Simulation summary

Formula; Space group; Case; Theory; IP [eV]
tetragonal B2AsP; I-42d; (1 0 0) face; r2SCAN meta-GGA; 5.3